Simulation summary

Formula; Symmetry; Functional; Calculated onset above band gap [eV]; Onset of direct absorption at 10 per μm [eV]; Efficiency of an ideal solar cell 0.5 μm thick by direct absorption [%]
monoclinic VTiLa₂S₆; P2₁/c, monoclinic; r2SCAN shifted to the HSE06 gap; 0.18; 1.48; 26.9